Relaxed structures from a DFT study of an adatom of N on free-standing monolayer 1T-ZrS2

They can include metastable forms and reference structures, such as a clean host or a free molecule. Learned potentials proposed many of the starting structures, and made any amorphous part.

A slab (NS128Zr64, charge +1), relaxed in r2SCAN+rVV10:
193
Lattice="29.4268 0 0 -14.7134 25.4843 0 0 0 19" pbc="T T F"
S 12.856 20.067 7.744
S 16.571 20.066 7.742
S 0.001 4.296 7.783
S -1.863 7.466 7.837
S 1.866 7.465 7.84
S 14.713 16.891 7.81
S 14.713 23.409 7.784
S 1.875 1.064 7.874
S 27.554 1.066 7.871
S 3.758 4.261 7.901
S 25.67 4.262 7.896
S 5.567 7.435 7.932
S 23.861 7.436 7.926
S -3.703 10.641 7.881
S 3.705 10.64 7.886
S 7.383 10.607 7.939
S 22.044 10.609 7.933
S 0.002 10.655 7.858
S 12.872 13.738 7.899
S 16.554 13.739 7.897
S -5.529 13.821 7.909
S -1.845 13.842 7.9
S 1.848 13.841 7.901
S 5.53 13.82 7.913
S 9.201 13.78 7.913
S 20.226 13.781 7.909
S -7.351 17.006 7.918
S -3.679 17.03 7.95
S 7.352 17.005 7.921
S 11.019 16.953 7.861
S 18.408 16.953 7.859
S -9.179 20.201 7.916
S 9.179 20.2 7.918
S -11.034 23.416 7.932
S 11.034 23.415 7.93
S 5.532 1.073 8.02
S 23.891 1.074 8.013
S 22.047 4.221 8.044
S 9.22 7.4 8.02
S 20.205 7.401 8.013
S 11.045 10.573 7.974
S 14.712 10.56 7.982
S 18.381 10.574 7.969
S 0.001 17.036 7.957
S 3.681 17.03 7.952
S -5.512 20.216 7.993
S -1.839 20.218 8.028
S 1.841 20.218 8.028
S 5.513 20.215 7.994
S -7.359 23.404 8.048
S 7.36 23.403 8.047
S 9.175 1.055 8.12
S 12.87 1.06 8.138
S 16.556 1.059 8.137
S 20.25 1.054 8.117
S 7.378 4.219 8.051
S 11.038 4.216 8.114
S 14.712 4.215 8.128
S 18.387 4.216 8.109
S 12.879 7.386 8.061
S 16.546 7.386 8.058
S -3.683 23.389 8.089
S 0 23.388 8.103
S 3.684 23.389 8.089
Zr 12.917 22.173 9.078
Zr 16.51 22.171 9.077
Zr 1.835 3.25 9.23
Zr -1.835 3.251 9.228
Zr 14.714 19.017 9.207
Zr -0.001 0.098 9.31
Zr 3.712 0.086 9.339
Zr 25.711 0.089 9.33
Zr -3.673 6.408 9.306
Zr 0 6.423 9.252
Zr 3.674 6.406 9.311
Zr -1.841 9.591 9.289
Zr 1.842 9.59 9.291
Zr -3.678 12.76 9.331
Zr 0.001 12.766 9.319
Zr 3.679 12.759 9.335
Zr 9.191 15.903 9.331
Zr 12.869 15.878 9.29
Zr 16.558 15.879 9.288
Zr 20.237 15.904 9.329
Zr 11.02 19.065 9.297
Zr 18.407 19.064 9.295
Zr 7.361 6.385 9.44
Zr 22.065 6.387 9.433
Zr 16.554 9.541 9.449
Zr -5.517 9.57 9.351
Zr 5.517 9.569 9.357
Zr 9.195 9.554 9.423
Zr 20.232 9.555 9.416
Zr -7.352 12.739 9.356
Zr 7.353 12.738 9.361
Zr 11.033 12.72 9.373
Zr 14.714 12.711 9.37
Zr 18.395 12.72 9.369
Zr -5.516 15.933 9.363
Zr -1.838 15.943 9.371
Zr 1.84 15.943 9.372
Zr 5.518 15.932 9.366
Zr -7.36 19.11 9.375
Zr -3.68 19.12 9.435
Zr 0 19.126 9.445
Zr 3.681 19.119 9.438
Zr 7.361 19.11 9.378
Zr -9.234 22.286 9.404
Zr 9.235 22.287 9.405
Zr 5.515 3.232 9.485
Zr 20.238 3.188 9.549
Zr 23.911 3.236 9.478
Zr 11.034 6.365 9.517
Zr 14.713 6.363 9.533
Zr 18.393 6.365 9.513
Zr 12.873 9.54 9.452
Zr -5.537 22.293 9.482
Zr -1.845 22.303 9.52
Zr 1.846 22.302 9.518
Zr 5.537 22.293 9.481
Zr 11.032 0.001 9.559
Zr 14.713 -0.002 9.581
Zr 18.394 0.002 9.56
Zr 9.189 3.187 9.555
Zr 12.871 3.184 9.583
Zr 16.555 3.184 9.58
Zr -7.355 25.471 9.56
Zr 7.353 25.472 9.557
S 14.714 21.158 10.592
S -0.001 2.268 10.676
S -1.816 5.339 10.706
S 1.814 5.338 10.708
S 0 8.509 10.717
S 12.899 18.029 10.698
S 16.529 18.029 10.697
S -11.152 21.215 10.701
S 11.153 21.216 10.702
S 3.59 2.139 10.804
S 25.834 2.14 10.798
S 23.966 5.357 10.847
S -3.653 8.515 10.757
S 3.652 8.515 10.762
S 7.327 8.519 10.849
S 22.1 8.52 10.842
S -5.506 11.693 10.787
S -1.834 11.687 10.754
S 1.834 11.687 10.756
S 5.506 11.693 10.792
S 9.188 11.695 10.827
S 12.873 11.697 10.838
S 16.556 11.697 10.836
S 20.24 11.696 10.822
S -7.367 14.869 10.791
S -3.682 14.864 10.796
S 0 14.861 10.795
S 3.683 14.864 10.799
S 7.368 14.869 10.795
S 11.046 14.869 10.774
S 14.714 14.869 10.756
S 18.382 14.869 10.771
S -9.234 18.041 10.775
S -5.546 18.042 10.831
S 5.547 18.041 10.833
S 9.235 18.041 10.777
S 9.16 5.336 10.945
S 20.268 5.338 10.938
S 5.46 5.355 10.854
S 11.02 8.519 10.904
S 14.715 8.517 10.919
S 18.409 8.519 10.899
S -1.847 18.037 10.857
S 1.848 18.037 10.858
S -7.422 21.216 10.858
S -3.707 21.217 10.918
S 0.001 21.216 10.934
S 3.708 21.217 10.918
S 7.422 21.217 10.859
S -13.121 24.139 10.89
S 13.125 24.138 10.891
S -9.326 24.416 10.872
S 9.327 24.42 10.868
S 7.299 2.136 10.958
S 11.011 2.119 11.006
S 14.714 2.119 11.02
S 18.416 2.122 11.004
S 22.127 2.139 10.952
S 12.864 5.325 10.986
S 16.564 5.326 10.983
S -5.558 24.397 10.977
S -1.854 24.404 10.995
S 1.854 24.405 10.995
S 5.559 24.398 10.976
N 14.716 24.827 11.258

A slab (NS72Zr36, net moment 1 μB), relaxed in rev-vdW-DF2:
109
Lattice="21.9866 0 0 -10.9933 19.041 0 0 0 19" pbc="T T F"
S 5.521 1.096 7.599
S 9.155 1.064 7.61
S 12.83 1.06 7.609
S 3.66 4.217 7.65
S 7.318 4.225 7.626
S 10.993 4.233 7.612
S 14.668 4.225 7.62
S -1.831 7.394 7.616
S 1.818 7.399 7.606
S 5.498 7.402 7.601
S 9.164 7.403 7.605
S 12.824 7.404 7.612
S 16.491 7.4 7.609
S -3.668 10.574 7.591
S -0.005 10.577 7.588
S 3.66 10.581 7.588
S 7.332 10.578 7.6
S 10.993 10.591 7.624
S 14.65 10.581 7.609
S 12.805 13.712 7.596
S -5.511 13.752 7.601
S -1.837 13.754 7.579
S 1.831 13.757 7.588
S 5.495 13.767 7.605
S 9.171 13.762 7.648
S -7.351 16.938 7.636
S -3.672 16.938 7.602
S 0.002 16.931 7.591
S 3.675 16.93 7.616
S 16.504 1.051 7.65
S 0 4.22 7.657
S 18.336 4.222 7.65
S 7.339 16.931 7.656
S 1.75 1.02 7.779
S 20.226 1.017 7.806
S 10.985 17.016 7.777
Zr 11.015 0.003 9.047
Zr 3.746 0.078 8.976
Zr 3.649 6.355 9.046
Zr -1.834 9.52 9.049
Zr 1.828 9.522 9.044
Zr 5.487 9.525 9.041
Zr 16.499 9.5 9.047
Zr -3.66 12.695 9.031
Zr 0.003 12.692 9.037
Zr 3.661 12.697 9.044
Zr 7.313 12.703 9.045
Zr 12.799 15.759 8.973
Zr -1.831 15.863 9.031
Zr 1.832 15.869 9.049
Zr 18.349 0.008 9.13
Zr 20.162 3.146 9.13
Zr 1.819 3.183 9.132
Zr 5.507 3.216 9.127
Zr 9.168 3.177 9.07
Zr 12.831 3.171 9.062
Zr 16.493 3.171 9.095
Zr -3.652 6.331 9.08
Zr -0.01 6.345 9.093
Zr 11 6.343 9.07
Zr 14.663 6.343 9.062
Zr 7.332 6.358 9.056
Zr 9.153 9.511 9.055
Zr 12.826 9.512 9.068
Zr -7.302 12.663 9.083
Zr 10.962 12.664 9.125
Zr -5.5 15.87 9.065
Zr 5.493 15.878 9.092
Zr 9.146 15.874 9.131
Zr -3.624 19.033 9.084
Zr 3.684 19.038 9.08
Zr -10.927 19.002 9.492
S 3.692 2.086 10.548
S 7.346 2.114 10.531
S 10.996 2.111 10.513
S 14.644 2.117 10.53
S 1.848 5.333 10.546
S 5.496 5.318 10.532
S 9.159 5.295 10.516
S 12.825 5.29 10.517
S 16.482 5.301 10.53
S -3.667 8.482 10.512
S 0 8.486 10.512
S 3.661 8.476 10.499
S 7.321 8.468 10.507
S 10.987 8.462 10.515
S 14.663 8.463 10.513
S -5.482 11.637 10.509
S -1.835 11.645 10.491
S 1.825 11.641 10.494
S 5.484 11.632 10.499
S 9.136 11.623 10.531
S 12.835 11.623 10.529
S -7.335 14.803 10.501
S -3.66 14.807 10.494
S -0.009 14.808 10.491
S 3.644 14.798 10.511
S 7.299 14.774 10.544
S 11.033 14.8 10.546
S -5.494 17.99 10.502
S -1.825 17.97 10.51
S 1.815 17.975 10.512
S 18.297 2.13 10.58
S -1.841 5.332 10.556
S 5.456 17.969 10.556
S 0.009 2.292 10.663
S 9.013 17.887 10.663
S -8.905 17.835 10.796
N -10.221 18.596 11.421

A slab (NS128Zr64, net moment 1 μB), relaxed in r2SCAN+rVV10:
193
Lattice="29.4268 0 0 -14.7134 25.4843 0 0 0 19" pbc="T T F"
S 5.533 1.096 7.619
S 9.187 1.067 7.607
S 12.873 1.066 7.581
S 16.555 1.062 7.582
S 20.241 1.058 7.605
S 7.344 4.242 7.628
S 11.03 4.248 7.596
S 14.713 4.248 7.583
S 18.398 4.245 7.587
S 22.086 4.238 7.614
S -1.833 7.421 7.624
S 1.828 7.424 7.62
S 5.516 7.428 7.604
S 9.194 7.429 7.591
S 12.873 7.432 7.585
S 16.554 7.432 7.583
S 20.236 7.43 7.589
S 23.918 7.427 7.606
S -3.676 10.613 7.588
S -0.003 10.612 7.589
S 3.674 10.614 7.583
S 7.356 10.617 7.579
S 11.036 10.619 7.581
S 14.714 10.621 7.587
S 18.392 10.619 7.585
S 22.071 10.617 7.585
S -5.521 13.802 7.576
S -1.842 13.801 7.569
S 1.836 13.802 7.567
S 5.516 13.805 7.569
S 9.198 13.806 7.58
S 12.877 13.809 7.593
S 16.55 13.809 7.599
S 20.226 13.803 7.585
S -7.365 16.991 7.582
S -3.684 16.991 7.567
S -0.003 16.991 7.561
S 3.678 16.993 7.567
S 7.358 16.996 7.583
S 11.039 16.993 7.606
S 14.712 17.004 7.632
S 18.382 16.994 7.611
S 16.531 20.144 7.623
S -9.213 20.181 7.616
S -5.526 20.179 7.577
S -1.844 20.178 7.566
S 1.84 20.179 7.568
S 5.522 20.181 7.589
S 9.199 20.188 7.62
S -7.372 23.371 7.614
S -3.684 23.366 7.58
S 0 23.364 7.573
S 3.685 23.361 7.586
S 7.37 23.361 7.624
S 23.93 1.052 7.659
S 0.004 4.235 7.676
S 3.673 4.235 7.666
S 25.767 4.235 7.659
S 12.883 20.186 7.669
S -11.065 23.377 7.678
S 11.049 23.363 7.676
S 1.767 1.026 7.803
S 27.661 1.019 7.827
S 14.71 23.44 7.805
Zr 11.051 0.004 9.023
Zr 14.722 0 9.019
Zr 18.399 0.001 9.029
Zr 3.757 0.08 9.007
Zr 12.88 3.189 9.028
Zr 16.557 3.185 9.022
Zr 20.235 3.182 9.038
Zr 7.364 6.388 9.043
Zr 11.04 6.374 9.033
Zr 14.718 6.371 9.022
Zr 18.397 6.368 9.026
Zr 22.075 6.369 9.039
Zr -5.514 9.55 9.031
Zr -1.842 9.557 9.042
Zr 1.835 9.561 9.038
Zr 5.513 9.562 9.025
Zr 9.195 9.562 9.022
Zr 12.876 9.556 9.025
Zr 16.555 9.552 9.024
Zr 20.234 9.553 9.025
Zr -7.352 12.734 9.023
Zr -3.679 12.74 9.017
Zr -0.002 12.743 9.013
Zr 3.675 12.745 9.011
Zr 7.352 12.745 9.011
Zr 11.03 12.74 9.023
Zr 14.713 12.736 9.036
Zr 18.391 12.735 9.032
Zr -5.515 15.925 9.013
Zr -1.839 15.926 9.003
Zr 1.837 15.929 9.002
Zr 5.514 15.929 9.011
Zr 9.189 15.929 9.026
Zr 12.863 15.914 9.047
Zr 20.236 15.911 9.027
Zr -7.351 19.113 9.021
Zr -3.674 19.111 9.011
Zr 0.001 19.114 9.002
Zr 3.677 19.115 9.013
Zr 7.351 19.114 9.038
Zr 16.523 22.19 9.011
Zr -5.515 22.294 9.019
Zr -1.836 22.298 9.01
Zr 1.84 22.3 9.015
Zr 5.516 22.301 9.041
Zr 22.081 -0.001 9.071
Zr 25.771 0.008 9.135
Zr 1.824 3.197 9.143
Zr 5.529 3.231 9.122
Zr 9.204 3.193 9.053
Zr 23.912 3.184 9.085
Zr 27.593 3.162 9.135
Zr -3.672 6.362 9.072
Zr -0.011 6.371 9.095
Zr 3.664 6.382 9.052
Zr 16.55 15.917 9.058
Zr -11.013 19.083 9.083
Zr 11.018 19.119 9.054
Zr 14.68 19.081 9.127
Zr -9.199 22.3 9.077
Zr 9.19 22.308 9.095
Zr 12.857 22.305 9.144
Zr -7.32 25.479 9.079
Zr -14.645 25.445 9.498
S -0.002 14.873 10.447
S 3.672 14.87 10.449
S -1.839 18.052 10.446
S 1.832 18.05 10.446
S -0.004 21.233 10.449
S 3.714 2.108 10.549
S 7.383 2.125 10.511
S 11.048 2.12 10.475
S 14.716 2.122 10.463
S 18.384 2.123 10.471
S 22.05 2.128 10.505
S 5.527 5.342 10.516
S 9.205 5.32 10.483
S 12.879 5.311 10.468
S 16.552 5.309 10.464
S 20.225 5.312 10.474
S 23.896 5.324 10.505
S -1.851 5.354 10.541
S 1.856 5.358 10.539
S -3.684 8.516 10.487
S 0.001 8.524 10.496
S 3.683 8.518 10.481
S 7.359 8.51 10.473
S 11.035 8.501 10.466
S 14.714 8.494 10.464
S 18.391 8.494 10.465
S 22.067 8.501 10.472
S -5.517 11.688 10.464
S -1.84 11.696 10.464
S 1.839 11.696 10.461
S 5.515 11.69 10.457
S 9.19 11.683 10.461
S 12.869 11.677 10.467
S 16.553 11.674 10.471
S 20.234 11.679 10.466
S -7.351 14.865 10.462
S -3.676 14.871 10.451
S 7.346 14.863 10.457
S 11.023 14.856 10.475
S 14.708 14.852 10.487
S 18.402 14.856 10.479
S -9.176 18.039 10.487
S -5.512 18.05 10.455
S 5.503 18.044 10.461
S 9.178 18.036 10.482
S 12.85 18.027 10.52
S 16.564 18.028 10.516
S -11.032 21.216 10.503
S -7.342 21.229 10.479
S -3.674 21.234 10.454
S 3.665 21.23 10.463
S 7.331 21.222 10.496
S 11.001 21.199 10.54
S -9.176 24.431 10.5
S -5.497 24.412 10.483
S -1.836 24.418 10.459
S 1.832 24.418 10.461
S 5.496 24.417 10.486
S 9.151 24.41 10.541
S 25.718 2.141 10.568
S 14.744 21.215 10.553
S 0.008 2.292 10.654
S 12.732 24.332 10.655
S -12.631 24.285 10.782
N -13.932 25.035 11.439

A slab (NS72Zr36, charge -1), relaxed in r2SCAN+rVV10:
109
Lattice="22.0701 0 0 -11.035 19.1132 0 0 0 19" pbc="T T F"
S 9.192 1.067 7.624
S 12.877 1.059 7.609
S 14.716 4.245 7.606
S 18.402 4.248 7.649
S 11.023 4.252 7.613
S -1.824 7.423 7.631
S 5.512 7.428 7.646
S 9.185 7.438 7.632
S 12.863 7.44 7.611
S 16.555 7.432 7.606
S -3.672 10.615 7.599
S 0.007 10.612 7.61
S 3.681 10.617 7.626
S 7.358 10.626 7.645
S 14.707 10.619 7.619
S -5.523 13.81 7.622
S -1.835 13.803 7.598
S 1.849 13.803 7.611
S -3.685 16.993 7.625
S 0.006 16.987 7.602
S 3.695 16.982 7.634
S 5.515 1.076 7.689
S 16.559 1.052 7.652
S 0.024 4.233 7.708
S 3.656 4.22 7.724
S 7.327 4.239 7.66
S 1.835 7.421 7.65
S 11.027 10.646 7.656
S 5.525 13.815 7.651
S 9.207 13.837 7.719
S 12.86 13.797 7.681
S -7.377 17.004 7.721
S 7.38 16.978 7.708
S 20.286 1.03 7.839
S 1.766 1.021 7.902
S 11.035 17.076 7.898
Zr 11.038 0 9.042
Zr 12.877 3.18 9.038
Zr 14.719 6.372 9.037
Zr -5.515 9.553 9.038
Zr -3.678 12.743 9.04
Zr 0.002 12.741 9.04
Zr -1.839 15.928 9.043
Zr 3.695 0.044 9.147
Zr 14.728 -0.001 9.072
Zr 18.426 0.015 9.134
Zr 20.235 3.15 9.129
Zr 9.198 3.179 9.066
Zr 16.555 3.184 9.068
Zr -3.671 6.359 9.069
Zr -0.016 6.367 9.119
Zr 3.664 6.366 9.093
Zr 7.355 6.374 9.081
Zr 11.038 6.369 9.062
Zr -1.843 9.556 9.054
Zr 1.838 9.554 9.068
Zr 5.513 9.56 9.075
Zr 9.193 9.557 9.079
Zr 12.879 9.557 9.062
Zr -7.348 12.746 9.083
Zr 3.68 12.745 9.068
Zr 7.354 12.757 9.092
Zr -5.519 15.93 9.099
Zr 1.839 15.932 9.057
Zr 5.514 15.944 9.122
Zr 12.849 15.889 9.135
Zr -3.68 19.104 9.089
Zr 1.807 3.186 9.231
Zr 5.519 3.198 9.16
Zr 11.026 12.736 9.154
Zr 9.182 15.955 9.225
Zr -10.948 19.065 9.66
S 7.391 2.12 10.541
S 11.044 2.122 10.493
S 14.694 2.134 10.501
S 9.205 5.31 10.508
S 12.877 5.308 10.485
S 16.534 5.322 10.499
S -1.869 5.368 10.549
S -3.683 8.512 10.492
S -0.006 8.525 10.518
S 3.676 8.514 10.52
S 7.355 8.497 10.521
S 11.039 8.488 10.506
S 14.719 8.489 10.489
S -5.492 11.665 10.494
S -1.835 11.684 10.484
S 1.83 11.686 10.499
S 5.501 11.674 10.52
S 12.895 11.653 10.536
S -3.647 14.846 10.498
S -0.001 14.86 10.486
S 3.65 14.856 10.519
S -1.811 18.037 10.498
S 1.823 18.047 10.495
S 3.711 2.123 10.631
S 18.342 2.154 10.566
S 5.527 5.336 10.554
S 1.846 5.381 10.588
S 9.179 11.659 10.551
S -7.29 14.805 10.552
S 7.301 14.824 10.586
S 11.054 14.837 10.624
S -5.43 18.021 10.559
S 5.455 18.048 10.552
S -0.046 2.359 10.718
S 8.977 17.971 10.72
S -8.827 17.831 10.822
N -10.15 18.637 11.402

A slab (NS72Zr36, charge -1), relaxed in rev-vdW-DF2:
109
Lattice="21.9866 0 0 -10.9933 19.041 0 0 0 19" pbc="T T F"
S 16.5 1.044 7.641
S 9.155 1.061 7.611
S 12.829 1.052 7.596
S 7.296 4.219 7.644
S 10.981 4.235 7.597
S 14.663 4.227 7.59
S 18.336 4.23 7.637
S -1.817 7.394 7.618
S 1.824 7.393 7.634
S 5.491 7.4 7.627
S 9.152 7.409 7.615
S 12.815 7.411 7.595
S 16.494 7.405 7.592
S -3.659 10.576 7.586
S 0.005 10.572 7.596
S 3.666 10.578 7.609
S 7.33 10.586 7.627
S 10.986 10.609 7.64
S 14.652 10.581 7.606
S -5.504 13.758 7.61
S -1.831 13.752 7.585
S 1.842 13.752 7.597
S 5.503 13.766 7.636
S -3.673 16.93 7.613
S 0.005 16.922 7.59
S 3.683 16.917 7.622
S 5.491 1.07 7.677
S 0.024 4.216 7.694
S 3.642 4.201 7.707
S 12.811 13.744 7.665
S 9.175 13.787 7.705
S -7.349 16.942 7.704
S 7.354 16.914 7.697
S 20.217 1.021 7.828
S 1.756 1.014 7.885
S 10.99 17.017 7.879
Zr 10.994 -0.001 9.042
Zr 12.828 3.166 9.032
Zr 14.664 6.347 9.031
Zr -5.495 9.519 9.038
Zr -3.667 12.697 9.041
Zr 0.001 12.694 9.036
Zr -1.836 15.868 9.046
Zr 3.682 0.047 9.146
Zr 14.673 -0.001 9.072
Zr 18.358 0.012 9.136
Zr 20.161 3.137 9.129
Zr 9.164 3.166 9.061
Zr 16.494 3.171 9.066
Zr -3.656 6.334 9.069
Zr -0.018 6.345 9.12
Zr 3.649 6.342 9.083
Zr 7.329 6.35 9.074
Zr 10.997 6.344 9.06
Zr -1.839 9.522 9.053
Zr 1.83 9.519 9.064
Zr 5.491 9.524 9.07
Zr 9.159 9.519 9.073
Zr 12.833 9.52 9.057
Zr -7.321 12.701 9.086
Zr 3.666 12.697 9.065
Zr 7.326 12.709 9.082
Zr 12.795 15.825 9.123
Zr -5.505 15.872 9.096
Zr 1.829 15.873 9.057
Zr 5.491 15.884 9.125
Zr -3.67 19.03 9.091
Zr 1.801 3.178 9.227
Zr 5.5 3.187 9.163
Zr 10.983 12.684 9.158
Zr 9.144 15.893 9.226
Zr -10.909 18.995 9.649
S 11.002 2.115 10.502
S 14.638 2.127 10.511
S 9.169 5.29 10.515
S 12.83 5.287 10.492
S 16.471 5.302 10.509
S -3.669 8.481 10.504
S -0.005 8.494 10.528
S 3.662 8.481 10.526
S 7.327 8.464 10.527
S 10.997 8.456 10.513
S 14.663 8.456 10.498
S -5.471 11.621 10.507
S -1.828 11.64 10.495
S 1.822 11.642 10.507
S 5.481 11.629 10.527
S 12.846 11.606 10.548
S -3.635 14.791 10.51
S -0.001 14.802 10.498
S 3.635 14.797 10.531
S -1.806 17.968 10.512
S 1.815 17.978 10.508
S 3.695 2.114 10.641
S 7.364 2.113 10.553
S 18.274 2.145 10.578
S -1.861 5.348 10.562
S 5.505 5.319 10.562
S 1.842 5.362 10.596
S 9.141 11.614 10.559
S -7.265 14.753 10.565
S 7.274 14.764 10.597
S 11.015 14.782 10.633
S -5.412 17.95 10.575
S 5.434 17.979 10.567
S -0.043 2.354 10.731
S 8.943 17.9 10.735
S -8.788 17.754 10.842
N -10.12 18.573 11.415

A slab (NS128Zr64, charge -1), relaxed in r2SCAN+rVV10:
193
Lattice="29.4268 0 0 -14.7134 25.4843 0 0 0 19" pbc="T T F"
S 9.185 1.071 7.625
S 12.871 1.065 7.571
S 16.555 1.058 7.564
S 20.241 1.052 7.601
S 14.705 4.249 7.563
S 18.394 4.244 7.562
S 22.084 4.238 7.601
S 11.015 4.25 7.603
S 9.176 7.429 7.627
S 12.858 7.436 7.584
S 16.545 7.435 7.558
S 20.233 7.43 7.558
S 23.922 7.428 7.595
S -3.664 10.61 7.581
S 0.01 10.606 7.617
S 3.678 10.609 7.634
S 7.348 10.617 7.629
S 11.022 10.624 7.607
S 14.701 10.628 7.581
S 18.385 10.622 7.556
S 22.074 10.617 7.555
S -5.511 13.8 7.552
S -1.828 13.796 7.57
S 1.849 13.797 7.597
S 5.52 13.803 7.617
S 9.192 13.811 7.627
S 12.866 13.821 7.621
S 16.539 13.818 7.594
S 20.226 13.805 7.56
S -7.36 16.991 7.564
S -3.672 16.986 7.552
S 0.012 16.984 7.567
S 3.689 16.986 7.598
S 7.364 16.995 7.633
S 18.378 16.996 7.614
S -9.211 20.186 7.626
S -5.52 20.179 7.569
S -1.832 20.174 7.556
S 1.851 20.171 7.575
S 5.533 20.174 7.62
S -7.372 23.37 7.631
S -3.681 23.364 7.573
S 0.006 23.358 7.561
S 3.692 23.353 7.588
S 23.924 1.048 7.682
S 5.507 1.077 7.723
S 7.32 4.237 7.682
S 25.765 4.242 7.679
S -1.818 7.418 7.651
S 1.835 7.416 7.683
S 5.506 7.422 7.668
S 11.037 17.005 7.663
S 14.703 17.025 7.673
S 9.207 20.188 7.682
S 16.533 20.174 7.712
S 7.38 23.351 7.655
S 0.025 4.229 7.756
S 3.652 4.218 7.767
S 12.885 20.213 7.759
S -11.062 23.38 7.756
S 11.062 23.351 7.756
S 27.642 1.03 7.89
S 14.713 23.448 7.95
S 1.765 1.021 7.954
Zr 11.031 -0.002 9.023
Zr 14.714 -0.001 9.002
Zr 18.398 0.001 9.019
Zr 12.875 3.183 9.013
Zr 16.553 3.183 8.996
Zr 20.232 3.183 9.02
Zr 11.034 6.369 9.046
Zr 14.713 6.371 9.004
Zr 18.393 6.37 8.996
Zr 22.073 6.372 9.016
Zr -5.516 9.551 9.012
Zr 12.873 9.557 9.028
Zr 16.553 9.557 9
Zr 20.233 9.557 8.989
Zr -7.355 12.742 8.991
Zr -3.68 12.741 9.006
Zr 0 12.74 9.032
Zr 14.714 12.743 9.039
Zr 18.394 12.743 9.003
Zr -9.196 15.93 9.012
Zr -5.517 15.927 8.993
Zr -1.838 15.926 8.999
Zr 1.84 15.927 9.027
Zr -7.355 19.114 9.019
Zr -3.676 19.112 8.994
Zr 0.002 19.113 9.002
Zr 3.68 19.115 9.035
Zr -5.517 22.298 9.026
Zr -1.838 22.299 9.001
Zr 1.84 22.3 9.013
Zr 22.085 0.001 9.089
Zr 9.197 3.18 9.074
Zr 23.91 3.185 9.09
Zr -3.672 6.358 9.084
Zr 3.663 6.364 9.131
Zr 7.355 6.373 9.099
Zr -1.844 9.556 9.058
Zr 1.836 9.552 9.087
Zr 5.511 9.553 9.084
Zr 9.193 9.558 9.059
Zr 3.677 12.741 9.057
Zr 7.354 12.743 9.063
Zr 11.032 12.744 9.057
Zr 5.518 15.929 9.057
Zr 9.196 15.935 9.081
Zr 12.872 15.929 9.092
Zr 16.557 15.929 9.063
Zr -11.028 19.119 9.095
Zr 7.359 19.118 9.087
Zr 11.034 19.13 9.126
Zr -9.196 22.299 9.112
Zr 5.517 22.303 9.063
Zr -7.362 25.475 9.104
Zr 3.694 0.04 9.196
Zr 25.782 0.015 9.184
Zr 27.59 3.15 9.18
Zr 5.519 3.196 9.197
Zr -0.018 6.367 9.156
Zr 14.705 19.107 9.187
Zr 9.192 22.316 9.157
Zr 16.529 22.262 9.182
Zr 1.807 3.186 9.285
Zr 12.86 22.326 9.277
Zr -14.624 25.434 9.711
S 14.719 2.123 10.445
S 16.552 5.31 10.438
S 18.392 8.497 10.435
S 22.056 8.508 10.448
S -5.524 11.691 10.442
S 20.234 11.677 10.436
S -7.344 14.857 10.438
S -3.678 14.87 10.439
S -5.499 18.039 10.441
S -1.838 18.05 10.439
S -3.659 21.224 10.446
S -0.003 21.233 10.445
S -1.825 24.414 10.448
S 11.063 2.116 10.479
S 18.375 2.13 10.454
S 22.03 2.142 10.507
S 9.22 5.314 10.513
S 12.89 5.306 10.461
S 20.214 5.32 10.451
S 23.874 5.336 10.504
S -3.701 8.531 10.489
S -0.013 8.541 10.538
S 3.681 8.528 10.543
S 7.367 8.509 10.522
S 11.047 8.497 10.484
S 14.722 8.491 10.451
S -1.85 11.703 10.472
S 1.831 11.704 10.499
S 5.515 11.693 10.509
S 9.198 11.68 10.501
S 12.88 11.671 10.481
S 16.563 11.67 10.454
S 14.723 14.843 10.504
S 18.412 14.845 10.468
S -0.009 14.876 10.46
S 3.666 14.873 10.487
S 7.345 14.862 10.508
S 11.029 14.85 10.518
S -9.154 18.019 10.482
S 5.494 18.046 10.5
S 9.171 18.033 10.54
S 1.826 18.053 10.462
S -7.308 21.206 10.49
S 3.655 21.234 10.477
S 7.312 21.224 10.54
S -5.469 24.4 10.491
S 1.828 24.422 10.451
S 5.477 24.424 10.495
S 7.407 2.117 10.561
S 25.685 2.161 10.606
S 5.537 5.342 10.584
S -1.88 5.381 10.582
S 1.845 5.391 10.63
S 12.858 18.018 10.577
S 16.584 18.01 10.551
S -10.954 21.166 10.576
S 10.971 21.19 10.626
S -9.093 24.383 10.584
S 9.116 24.421 10.585
S 3.72 2.124 10.676
S 14.735 21.199 10.667
S -0.048 2.36 10.769
S 12.653 24.341 10.77
S -12.495 24.195 10.873
N -13.821 25.002 11.448
